Simulation summary

| Formula | Case | Theory | Remark | Result |
|---|---|---|---|---|
| non-crystalline SiO$_{2}$ with 4.1 surface OH groups per square nanometer | reaction C3H9OSi* + H* → C3H10OSi at a full inhibitor layer of (dimethylamino)trimethylsilane (bound by SiMe3(NMe2) + H* → SiC3H9* + C2H7N; 2.8 per nm²), 1.45 nm² surface unit cell | transition-state theory on ωB97M-V//r2SCAN+rVV10 | r2SCAN+rVV10 missed its lab check on layers' densities and losses; a lower path may exist; an unconfirmed saddle; one patch of a glass that a learned potential made; the loss may only thin the layer; the slab has a lower form; with estimated vibrations | log₁₀ of the net reaction rate per surface site (s⁻¹) at 150 °C, side reactions ignored -5.7; log₁₀ of the net reaction rate per surface site (s⁻¹) at 250 °C, side reactions ignored -1.7; log₁₀ of the net reaction rate per surface site (s⁻¹) at 350 °C, side reactions ignored 0.8; log₁₀ of the net reaction rate per surface site (s⁻¹) at 450 °C, side reactions ignored 2.6 |
| stack of α-In2Se3 (fourfold side down), α-In2Se3 (fourfold side down) and α-In2Se3 (fourfold side up) (bottom to top) in AbBcA BaAcB AcBbA stacking | atomic planes listed from the bottom, A/B/C for anions and a/b/c for cations | optB86b-vdW | not checked against measurements; rough, as the gap is nearly or fully closed | binding energy per interface between layers 20.36 meV Å⁻²; ΔV (top vacuum − bottom vacuum) -653.3 mV; out-of-plane 2D polarisation (positive upwards) -5.784 pC/m |